DFT results

We ran PBEsol on cubic Al1 Cu1 Hf1 (F-43m) (remark: doubtful) and found that its K0 is 140 GPa.
We ran r2SCAN on B1 rubidium chloride and found that its theoretical bandgap is 5.7 eV. When it is measured, the band gap is 8.3 eV.
When orthorhombic Ga11 Gd5 Ni6 (Cmmm) is calculated with PBE+U, the formation energy is -0.6 eV per atom.
When monoclinic Ag5 Au3 (Pm) (uniaxial [100] strain of +1%) is calculated with EAM (force field), the mean atomic volume is 17 A^3/atom.
When hexagonal In2 S1 Se1 (P-6m2) (at 0.5 GPa) is calculated with PBE+D3(BJ), the cell length a is 3.952 angstrom, the cell length c is 16.16 angstrom, the mass density is 5.174 g/cc, the average distance from each atom to its closest neighbor is 2.595 angstrom, the shortest Se nearest-neighbour distance is 2.639 angstrom and the distance from selenium to the furthest atom in its first coordination sphere is 2.639 angstrom.
We ran PBE+SOC on monoclinic S1 Se7 Sn2 W2 (Pm) and found that its DOS within ~0.4 eV of EF is 0.223 states/eV per atom.
When tetragonal Co6 Fe1 Pt7 (P4/mmm) (-1.5% (001) biaxial strain, out-of-plane dimension fixed) is calculated with PBE, the DOS within ~0.4 eV of EF is 1.091 states/eV per atom, the degree of spin polarisation around EF is -55.90 %, the highest spin moment of any atom is 2.924 Bohr magnetons, the energy relative to the unstrained structure is 10.18 meV per atom and the average in-plane stress (tensile positive) is -8.284 GPa.
When orthorhombic Mn2 N1 Zn2 (Cmmm) is calculated with LDA (remark: not the ground state), the magnetic moment is 0.6 μB per atom.
We ran SCAN on trigonal Gd1 La3 O6 (P3m1) and found that its magnetic moment is 0.7 μB per atom.
When tetragonal Cd1 Cu2 O6 Sn3 (P4mm) is calculated with PBE+D3, the DOS within ~0.4 eV of EF is 0.247 states/eV per atom and the degree of spin polarisation around EF is -7.94 %.
When 2H-chromium diselenide ((0001) plane strained biaxially by +2%) is calculated with LDA, the mean atomic volume is 18 A^3/atom.
When trigonal Cd2 Hg1 S2 Se1 (P3m1) is calculated with r2SCAN, the hole effective mass mh* harmonically averaged over directions is 0.168 m_e.
We ran r2SCAN on InAlGe (P63/mmc) and found that its theoretical bandgap is 0.0 eV.
We ran LDA on tetragonal Co1 Ni4 Si10 (I4/mmm) and found that its DOS within ~0.4 eV of EF is 0.251 states/eV per atom.
We ran MS2 on B1 erbium arsenide and found that its DOS within ~0.2 eV of EF is 3.503 states/eV per atom, its Fermi velocity averaged over the Fermi surface is 0.548 10⁵ m/s, its degree of spin polarisation around EF is -95.89 % and its highest spin moment of any atom is 2.723 Bohr magnetons.
When trigonal Mo1 S2 Se6 W3 (P3m1) ((0001) plane strained biaxially by -1.6%) is calculated with PBE+D3(BJ), the energy relative to the unstrained structure is 8.006 meV per atom and the average in-plane stress (tensile positive) is -4.189 GPa.
We ran PBE+D3(BJ) on WMo3Se3Te5 (Pm) (-3% biaxial strain in the (001) plane) and found that its DOS within ~0.4 eV of EF is 0.329 states/eV per atom, its energy relative to the unstrained structure is 21.68 meV per atom and its average in-plane stress (tensile positive) is -5.275 GPa.
When rhombohedral S1 Se1 Sn2 (R-3m) ((10-10) plane strained biaxially by -1%) is calculated with PBE, the strain perpendicular to the (10-10) plane is 0.878 %.
When CoAsO3 (R3c) (+3% biaxial strain in the (0001) plane) is calculated with PBEsol, the energy relative to the unstrained structure is 16.76 meV per atom, the average in-plane stress (tensile positive) is 8.478 GPa and the DOS within ~0.2 eV of EF is 0.283 states/eV per atom.
When rhombohedral Ge1 O6 Sn1 Zn2 (R3) is calculated with rigid-ion Morse (force field) (remark: without LO-TO splitting), the top zone-centre optical mode is 842 1/cm.
When rhombohedral Hf3 N5 V2 (R-3m) is calculated with MACE-MPA-0 (machine-learned potential) (remark: without LO-TO splitting), the top zone-centre optical mode is 481 1/cm.
We ran HSE06@PBE on Na2CsS3 (Amm2) and found that its theoretical min. direct gap is 2.697 eV.
We ran MS2 on SnSi3O8 (Immm) (remark: doubtful: it includes the strain energy of another functional's geometry) and found that its formation energy is -2.3 eV per atom.
When orthorhombic B1 Br4 Na1 (Cmcm) is calculated with PBE+D3(BJ) (remark: doubtful: it relaxed to a cell whose proportions differ from the given one's by over 8%), the CBM effective mass is 0.38 m_e.
When wurtzite-derived magnesium germanium nitride ((001) plane strained biaxially by -3%) is calculated with LDA, the mean atomic volume is 11 A^3/atom.
We ran HSE06 on SnSiO4 (C2) and found that its theoretical bandgap is 4.9 eV.
When V6O7F5 (Amm2) (Amm2 order with 43% unlike pairs) is calculated with r2SCAN (remark: doubtful: it includes the strain energy of another functional's geometry), the E − E(Amm2 order, 62% unlike pairs) is -44.74 meV per atom.
When monoclinic Ge2 Mo1 Si4 W2 (Cm) is calculated with TPSS (remark: doubtful: it includes the strain energy of another functional's geometry), the formation energy is -0.3 eV per atom.
We ran PBE+D4 on trigonal Ga3 In1 Se2 Te2 (P3m1) and found that its hole effective mass mh* harmonically averaged over directions is 0.144 m_e.
When L12 AuAg3 (using the MgAg3 cell parameters) is calculated with CHGNet 0.3.0 (machine-learned potential), the lowest optical-branch frequency at the BZ center (negative for an imaginary mode) is 67.99 1/cm.
We ran SCAN on Si3N2O3 (Cmc21) and found that its CBM effective mass is 0.58 m_e.
We ran HSE06 on orthorhombic Ge1 O8 Si3 (Pmm2) (using the SnSi3O8 cell parameters) and found that its theoretical min. direct gap is 4.372 eV.